Computed values

LDA run on Au6Ag2In (C2/m), (001) surface, 8.2 Å film finished: E_vac − EF = 5.30 eV
r2SCAN run on Al₂Ru (I4/mmm), (001) surface plane, film 8.4 angstroms in thickness finished: E_vac − EF = 2.94 eV
r2SCAN+D3(BJ)-ATM run on PdNbTiHf (P4mm), (110) surface plane, film 11.5 angstroms in thickness finished: E_vac − EF = 4.13 eV
r2SCAN run on Ti₃ZrTe₈, two-dimensional crystal finished: E_vac − EF = 4.99 eV
HSE06 run on NiMoSi (Pnma), (010) surface plane, film 9.0 angstroms in thickness finished: E_vac − EF = 4.68 eV
HSE06 run on LaSrSi₄ (I4̄m2), (100) surface plane, film 8.7 angstroms in thickness finished: E_vac − EF = 3.29 eV
r2SCAN run on Nb₁₀Ge₇ (P3̄1m), (112̄0) surface plane, film 7.8 angstroms in thickness finished: E_vac − EF = 4.06 eV
r2SCAN+SOC run on A15 molybdenum, (001) surface plane, film 3.1 angstroms in thickness finished: E_vac − EF = 4.22 eV [experimental value: Mo (bcc, Im-3m): work function 4.53 eV (single crystal, (001) face)]